DFT results

Crystal	Symmetry	Method	Result
alpha'-Sr2SiO4	Pnma	r2SCAN + spin-orbit coupling	VB spin splitting 0.00 meV; coefficient α of the SOC-induced valence-band spin splitting 0.00 eV Å; SOC-induced conduction-band spin splitting 0.00 meV; conduction-band spin-splitting coefficient α 0.00 eV Å
tetragonal Ca4BiAsO	I4mm, tetragonal	HSE06	calculated bandgap energy 1.74 eV
YbBiCl6	C2	r2SCAN+rVV10	average atomic basin volume of ytterbium from Bader analysis 13.8 Å3; average atomic basin volume of bismuth from Bader analysis 20.1 Å3; average atomic basin volume of chlorine from Bader analysis 33.3 Å3
tetragonal BaMnAm2S5	I4/mcm, tetragonal	r2SCAN	closest Mn–S contact distance 2.30 Å; closest Am–S contact distance 2.77 Å; closest Ba–S contact distance 3.37 Å
tetragonal Ca2MgZn4Ga3	P-4m2, tetragonal	r2SCAN	closest Zn–Ga contact distance 2.46 Å; closest Mg–Zn contact distance 2.64 Å; closest Ca–Ga contact distance 3.20 Å
tetragonal Th4AmO10	I4/mmm, tetragonal	r2SCAN	bare conduction-electron plasma energy Ep 0.87 eV; smallest eigenvalue of the unscreened plasma frequency tensor 0.01 eV; lowest plasmon excitation energy 0.66 eV; width of the transparency window above the plasmon 3.67 eV; total solar absorptance of an opaque surface 86 %; luminous transmittance of a 10 nm thick film 91 %
triclinic K2VSe2S	P-1, triclinic	r2SCAN+rVV10 shifted to the HSE06 gap	calculated absorption onset relative to the band gap 0.12 eV; direct absorption edge (α = 10 μm⁻¹) 2.76 eV; direct contribution to the absorption coefficient at 589 nm 0.00 per μm; η_max of an ideal 0.5 μm thick solar cell (direct transitions only) 15.6 %
OsOF3	P212121	r2SCAN	E_f -1.75 eV/atom